{"formula": "gas-phase dissociative electron attachment e⁻ + GeMeI3 → GeI3⁻ + CH3", "xc": "B2GP-PLYP-D3(BJ)//ωB97X-D3(BJ)", "remark": "not checked against measurements", "thermochemical threshold Eth(0 K) [eV]": -0.76}
{"formula": "non-crystalline In–Ga–Zn oxide with [In]:[Ga]:[Zn] = 5:1:3", "case": "O atom (bonded to 1 In, 1 Ga and 2 Zn; 3.95 Å from the defect) at an O vacancy holding two H (charge +2; as one H on metal and a hydroxyl; the missing O was bonded to 2 In and 1 Zn; nearest metals In at 2.0 Å, In at 2.1 Å, Zn at 2.3 Å, In at 3.2 Å and Zn at 3.3 Å)", "xc": "r2SCAN", "remark": "such values missed their lab check; a learned potential made the glass", "¹⁷O QCC (C_Q) [MHz]": -2.66, "asymmetry parameter η of the electric field gradient tensor": 0.50}
{"formula": "gas-phase reaction IrH(CO)₄ + HCl → IrCl(CO)₄ + H₂", "xc": "PW6B95-D3(BJ)//ωB97X-D3(BJ)", "remark": "the same calculation in ωB97M-V missed its lab check on transition metals' reaction enthalpies", "enthalpy of reaction at 298 K [kJ mol⁻¹]": 12.6}
{"formula": "gas-phase reaction AlH2(hfac) → Al(hfac) + H2", "case": "hfac: hexafluoroacetylacetonate", "xc": "ωB97M(2)//PBE0-D3(BJ)", "remark": "not checked against measurements", "reaction enthalpy at 298 K [kJ mol⁻¹]": 128.4}
{"formula": "dissociation of [W(OH)₃(H₂O)₃]⁺ into [W(OH)₄(H₂O)₂] and H⁺ in aqueous solution", "xc": "PBE0-D3(BJ)/SMD//B3LYP-D4 with no outer waters and a literature proton hydration energy", "remark": "the same calculation in ωB97M-V/SMD missed its lab check; the method's mean absolute error on like measurements is 4.1 log units", "pK_a at 25 °C": 4.2}
{"formula": "amorphous Si₃N₄ functionalized with NH₂ (4.3/nm²) and NH (4.3/nm²)", "case": "etch step (*N)3Si(NH2) + HF(g) + HF(g) → (*N)3SiF + HF(g) + NH3(g) (HF replacing NH2, with a second HF as the proton's relay), at the Si that starts bonded to N at 1.72, N at 1.75, N at 1.77 and N at 1.77 Å, whose 1.72 Å bond breaks, 1.16 nm² cell", "xc": "r2SCAN+rVV10", "remark": "its edge-sharing tetrahedra may be unusually reactive; one patch of a glass that a learned potential made; one site of one small amorphous model; the surface is metastable, as it has a lower form", "calculated HOMO–LUMO gap of the thin slab after the step (including surface states, any gaseous product removed) [eV]": 3.86}
{"formula": "reaction Ni(CH2CHCH2)(Cp)* + H* → Ni(CH2CHCH2)* + CpH* on Si-terminated NiSi2(111)", "xc": "rev-vdW-DF2", "remark": "this method missed its lab check; the path may rise further; only an estimate, as no saddle converged", "activation barrier from reactants adsorbed at infinite separation [eV]": 0.90}
{"formula": "CHCHCHCHC/NiSi(010) (Ni/Si-terminated, axis convention b < a < c)", "xc": "rev-vdW-DF2", "remark": "this method missed its lab check; the surface itself rearranges", "formation energy relative to CH₄(g) and H₂(g) [eV]": 4.61}
{"formula": "β-gallium(III) oxide", "sg": "C2/m", "case": "point defect V(Ga), on the Ga site with 4 O neighbours at a mean 1.84 Å, net spin 2 μB at charge -1 and 1 μB at charge -2, in a metastable form at charge -1", "xc": "DD-r2SCAN", "remark": "one charge is never the lowest (negative U); the host also self-traps holes; such barriers missed their lab check, and real ones can be far lower", "hole capture barrier from Marcus theory (initial charge state -2) [eV]": 0.15}
{"formula": "gas-phase dissociative ionization e⁻ + MeC≡CMe → CH3CC⁺ (rearranged) + CH3 + 2 e⁻", "case": "parent molecule: 2-butyne", "xc": "B2GP-PLYP-D3(BJ)//ωB97X-D3(BJ)", "remark": "this method's mean absolute error is over its lab check's limit", "thermochemical threshold Eth(0 K) [eV]": 14.04}
{"formula": "benzaldehyde adsorbed on Si(100)-(2×1), with one OH and one H on each dimer, and every OH on the same side of the row", "case": "coverage 0.85 per nm², intact", "xc": "r2SCAN+rVV10", "remark": "at best metastable, as a reacted form is lower in r2SCAN+rVV10", "q_ads (Bader, net) [e]": 0.05, "vacuum level shift upon adsorption [eV]": -0.38}
{"formula": "gaseous AlCl2(OEt)⁺", "case": "doublet, cation of: dichloro(ethoxo)aluminium", "xc": "ωB97X-D3(BJ)", "stockholder (Hirshfeld) charge on Al [e]": 0.69, "Hirshfeld charge on each Cl atom [e]": -0.08, "net Hirshfeld charge on the ethoxide ligand [e]": 0.47, "Hirshfeld spin density on Al": 0.02, "Hirshfeld atomic spin population of each Cl": 0.02, "spin population on the ethoxido ligand from Hirshfeld analysis": 0.95}
{"formula": "amorphous indium-gallium oxide (1:1 In:Ga)", "case": "Ga atom (bonded to 5 O; to 6 O without the defect; 2.19 Å from the defect) at an O vacancy (charge +2; the missing O was bonded to 1 In and 2 Ga; nearest metals In at 2.1 Å, Ga at 2.2 Å, Ga at 2.3 Å, Ga at 2.7 Å and Ga at 3.2 Å)", "xc": "r2SCAN", "remark": "not checked against measurements; a learned potential made the glass; includes a lasting rearrangement of the glass; without the cell's charged background, about 0.2 eV higher per unit of positive charge; with the core hole its sign may differ", "initial-state Ga 1s core-level binding energy shift relative to the Ga average in the defect-free film [eV]": -0.27, "initial-state Ga 1s core-level binding energy shift relative to the same atom in the defect-free structure [eV]": 0.01}
{"formula": "the reaction chain-C6* → CCCCC* + C* on Rh(211)", "case": "chain-C6: a chain of bare carbon atoms", "xc": "r2SCAN+rVV10//rev-vdW-DF2", "remark": "the same calculation in rev-vdW-DF2 missed its lab check; the slab's lower magnetic state isn't used", "activation barrier relative to the adsorbed reactant [eV]": 1.11}
{"formula": "In₂O₃ in the amorphous phase", "case": "metal atom (of those within 4 Å) whose 1s level changes most at an O vacancy (charge +2)", "xc": "LAK on r2SCAN geometries", "remark": "such values missed their lab check, which had only other elements; a learned potential made the glass; some sites aren't minima in HSE06; some sites include a lasting rearrangement of the glass", "unsigned ¹¹⁵In QCC (C_Q), avg. of 16 In sites [MHz]": 261, "smallest absolute ¹¹⁵In quadrupole coupling constant C_Q among 16 sites where the atom is In [MHz]": 165, "largest absolute ¹¹⁵In quadrupole coupling constant C_Q among 16 sites where the atom is In [MHz]": 376, "1σ spread in the magnitude of C_Q(¹¹⁵In) across 16 In sites [MHz]": 68, "3-site mean of the magnitude of C_Q = eQV_zz/h for In-115 bound to 4 O [MHz]": 273, "13-site mean of the magnitude of C_Q = eQV_zz/h for In-115 bound to 5 O [MHz]": 259}
{"formula": "gas-phase dissociation InMeF → InF + CH3", "xc": "CCSD(T)//ωB97X-D3(BJ)", "remark": "not checked against measurements", "bond cleavage energy at 0 K [eV]": 0.44}
{"formula": "gallium arsenide", "sg": "F4̄3m", "case": "S substituting for As at the (111) coherent twin boundary, a rotation twin, charge +1", "xc": "r2SCAN (VASP)", "Bader charge of S at the site nearest the fault plane [e]": -0.9, "distance from S on the site closest to the fault plane to its nearest Ga neighbor [angstrom]": 2.489, "off-site shift Δr(S) at the site closest to the fault [angstrom]": 0.01, "sulfur Bader net charge away from the fault (bulk-like site) [e]": -0.9, "shortest S–Ga bond length far from the fault [angstrom]": 2.489, "off-center displacement of S far from the fault [angstrom]": 0.00}
{"formula": "Mg-doped antipolar orthorhombic Pbca HfO₂ with 3.12% Mg on the cation sites and 1.56% charge-compensating O vacancies on the O sites", "case": "clamped to the polar phase's (111) plane at 0% biaxial strain, in its own lowest orientation, one quasi-random Hf31MgO63 cell", "xc": "r2SCAN+rVV10", "remark": "not checked against measurements", "film energy relative to the polar orthorhombic phase (Pca2_1) film [meV per formula unit]": -15.1}
{"formula": "rutile (titanium dioxide)", "case": "point defect Crᵢ", "xc": "r2SCAN", "remark": "a lower state may be missing", "number of unpaired electrons in the +6 charge state": 0.0, "number of unpaired electrons in the +4 charge state": 2, "number of unpaired electrons in the +3 charge state": 3, "number of unpaired electrons in the +2 charge state": 2, "local magnetic moment on the Cr atom in charge state +4, within its PAW sphere [μ_B]": 1.76, "local magnetic moment on the Cr atom in charge state +3, within its PAW sphere [μ_B]": 2.45}
{"formula": "gas-phase dissociation Mo(CO)(CNMe) → Mo(CNMe) + CO", "case": "CNMe: methyl isocyanide", "xc": "PBE0-D3(BJ)//ωB97X-D3(BJ)", "remark": "not checked against measurements; a ground state's spin is unsure", "bond cleavage energy at 0 K [eV]": 1.63}
{"formula": "wurtzite Al0.67Sc0.33N with Ga on 8.33% of the cation sites", "case": "(0001) film at +3% biaxial strain, one quasi-random Al28Sc16Ga4N48 cell, single domain", "xc": "PBEsol", "remark": "not checked against measurements", "e33 [C m⁻²]": 3.97, "e31 [C m⁻²]": -0.76, "e15 [C m⁻²]": -0.09, "substrate-clamped piezoelectric coefficient (e31,f) [C m⁻²]": -4.97}
{"formula": "zinc-blende InP", "sg": "F-43m", "case": "Si on P's site, in its lowest form at each charge", "xc": "DD-r2SCAN", "lowest eigenvalue of the elastic dipole tensor in charge state 0 (positive for lattice expansion) [eV]": -1.4, "intermediate eigenvalue of the elastic dipole tensor in charge state 0 (positive for lattice expansion) [eV]": 4.0, "largest principal value of the elastic dipole tensor in charge state 0 (positive for lattice expansion) [eV]": 4.0}
{"formula": "tetragonal (P42/nmc) ZrO2 with Sc on 6.25% of the cation sites and Mo on 3.12% of the cation sites", "case": "stress-free, one quasi-random Zr29Sc2MoO64 cell", "xc": "r2SCAN", "remark": "not checked against measurements", "smallest pseudocubic lattice constant [angstrom]": 5.091, "middle pseudocubic lattice parameter [angstrom]": 5.092, "largest of the three pseudocubic cell lengths [angstrom]": 5.218}
{"formula": "oxygen monovacancy in the near-interface region of HfO₂/SiO₂ on (001) Si₀.₇₅Ge₀.₂₅ under Si-matched in-plane strain", "case": "2.6 Å into the amorphous SiO2 from interface 1, the upper (001) face of Si0.75Ge0.25 against SiO2, total charge 0, reaction: among the atoms of Si-Si + H2, a step that breaks H-H and forms Hf-O, Si-H and Si-H", "xc": "r2SCAN", "remark": "one path at one site in one model; the reactants have a lower arrangement; not checked against measurements", "formation energy of the initial state from the neutral site and gas-phase H₂ [eV]": 0.23}